Calculated properties

rock-salt CaS (space group Fm-3m) by r²SCAN+rVV10 -> static dielectric constant 10 [experiment: static permittivity = 9.3]
tetragonal AgGaS2 by PBE -> static dielectric constant 10 [experiment: static permittivity = 8.37 (chalcopyrite)]